Computed values

Within r²SCAN, the (130) facet of palladium telluride (Pd3Te2) (space group Cmcm) (outermost layer Pd, subsurface Te) is found to have a surface energy per unit area of 0.53 J m⁻².
Within r2SCAN with HSE06 band edges, an O-for-S substitution in indium sulfide (In2S3) (space group I4_1/amd) (site 16h at 0 0.01 0.08, in the growth that favours it most) is found to have a formation energy E_f of the defect with charge 0 for a Fermi level at the top of the valence band of 0.60 eV.
Within r2SCAN+rVV10 with HSE06 band edges, Li at an interstitial site in O1-NiO2 (space group P-3m1) (in equilibrium with the phases into which the crystal would decompose) is found to have a formation energy for E_F in the middle of the band gap of -0.20 eV.
Within HSE, the (100) surface of Sr2Co(PO4)2 (space group P21/c) (ending in half a plane of Sr2O2 over PO, from the bulk band edges) is found to have a CBM depth below vacuum of 0.83 eV.
Within PBE0, a defect pair of a Ge-for-Al substitution and a C-for-Al substitution in sapphire (Al2O3) (remark: C_Al–Ge_Al(-2) has rearranged away from the named sites; the host may rearrange around C_Al–Ge_Al(-2)) is found to have a complex binding energy (> 0 is attractive) for C_Al^{-1} + Ge_Al^{-1} → (C_Al-Ge_Al)^{-2} of 1.71 eV.
Within DD-RSH-CAM, a Sn-for-In substitution in strontium indium sulfide (SrIn2S4) (space group Fddd) (site 32h at 0.12 0.25 0.49) (remark: further charges may be stable) is found to have a (+1/-1) transition level above the valence band of 2.96 eV and a (+1/-1) transition level below the conduction band of 0.86 eV.
The (010) surface of Ag2CdGeS4 (space group Pmn21) (ending in Ag2S2 over GeS, from the bulk band edges) was studied in HSE, where its CBM depth below vacuum equals 4.36 eV.
Within r²SCAN, the (0001) facet of zirconium iron germanide (Zr2Fe3Ge) (space group P6_3/mmc) (outermost layer a half-occupied layer of Ge, subsurface Zr) is found to have a work function Φ of 3.64 eV.
Within r²SCAN, the cubic HfO2(331) surface (outermost layer O, subsurface Hf) is found to have a change in distance of the outermost O atoms from the slab midplane on relaxation of 0.01 Å.
Within r²SCAN, the (10-11) surface of GdH3 (space group P63/mmc) (ending in Gd over 2 H) is found to have a scalar surface stress ½ Tr f (positive if tensile) of 2.0 N/m.
The (101) surface of RuSi4P4 (space group P1) (ending in half a plane of P over P and Si, from the bulk band edges) was studied in HSE, where its VBM depth below vacuum equals 6.22 eV.
Within r2SCAN with HSE06 band edges, a H vacancy defect in Ba(OH)Br (space group Pnma) (in the growth that favours it most) is found to have a formation energy E_f of the defect with charge +1 for a Fermi level at the top of the valence band of 0.53 eV, a formation energy E_f of the defect with charge 0 for a Fermi level at the top of the valence band of 1.30 eV and a formation energy E_f of the defect with charge -1 for a Fermi level at the top of the valence band of 3.51 eV.
Within r²SCAN, the (11-20) surface of Zr3CoNiIrAl3 (space group P-6) (ending in 2 Al over CoNiIr) is found to have a work function Φ of 4.20 eV.
Within r²SCAN, the (100) facet of Fe7Pt intermetallic (space group Im-3m) (outermost layer Fe3Pt, subsurface 4 Fe) is found to have a work function Φ of 4.19 eV.
Within HSE, a Cl-for-S substitution in copper platinum sulfide (CuPt2S4) (space group P2/m) (site 2m at 0.25 0 0.76) is found to have a (+1/0) donor level above the valence band of 0.82 eV and a (+1/0) donor level below the conduction band of 0.08 eV.
The (110) facet of mercury cadmium oxide (HgCd4O5) (space group I4/m) (outermost layer a half-occupied layer of HgO, subsurface CdO) was studied in r²SCAN, where its scalar surface stress ½ Tr f (positive if tensile) equals 2.0 N/m.